{"compound": "LiCaZrAu", "space_group": "F-43m", "method": "PET-OMAD-S+D3(BJ) (machine-learned potential)", "polycrystalline longitudinal sound velocity [km/s]": 4.077, "transverse wave speed c_T in a polycrystalline solid [km/s]": 2.086, "θ_D^el [K]": 258.6}
{"compound": "V6Mo3Ti2Cr", "space_group": "Immm", "method": "DFT-PBEsol", "polycrystalline longitudinal sound velocity [km/s]": 5.897, "transverse wave speed c_T in a polycrystalline solid [km/s]": 2.379, "θ_D^el [K]": 334.1}
{"compound": "ordered WSi0.75Ge1.25", "space_group": "Imm2", "method": "DFT-PBEsol", "polycrystalline longitudinal sound velocity [km/s]": 6.124, "transverse wave speed c_T in a polycrystalline solid [km/s]": 3.824, "θ_D^el [K]": 516.4}
{"compound": "VNbN2", "space_group": "Pmm2", "method": "DFT-PBEsol", "polycrystalline longitudinal sound velocity [km/s]": 9.410, "transverse wave speed c_T in a polycrystalline solid [km/s]": 5.692, "θ_D^el [K]": 882.9}
{"compound": "V3Ni", "space_group": "Pm-3n", "method": "PET-OMAD-S (machine-learned potential)", "polycrystalline longitudinal sound velocity [km/s]": 6.834, "transverse wave speed c_T in a polycrystalline solid [km/s]": 3.759, "θ_D^el [K]": 542.0}
{"compound": "Sr2Pd", "space_group": "Fm-3m", "method": "rev-vdW-DF2", "polycrystalline longitudinal sound velocity [km/s]": 3.132, "transverse wave speed c_T in a polycrystalline solid [km/s]": 1.580, "θ_D^el [K]": 162.9}
{"compound": "Sn3P4", "space_group": "P-43m", "method": "MACE-MPA-0 (machine-learned potential)", "polycrystalline longitudinal sound velocity [km/s]": 4.080, "transverse wave speed c_T in a polycrystalline solid [km/s]": 2.336, "θ_D^el [K]": 261.6}
{"compound": "Sr2YScPt4Zn2", "space_group": "C222", "method": "hybrid DFT (HSE06)", "polycrystalline longitudinal sound velocity [km/s]": 3.610, "transverse wave speed c_T in a polycrystalline solid [km/s]": 1.727, "θ_D^el [K]": 205.4}